Within r2SCAN+rVV10 with HSE06 band edges, Pm-3m RuAl(100) on Immm K2PtS2(011) (remark: this method failed a lab check: a barrier's change between two metals on one substrate) is found to have a Schottky barrier to the conduction band of 0.347 eV and a Schottky barrier to the valence band of 2.06 eV.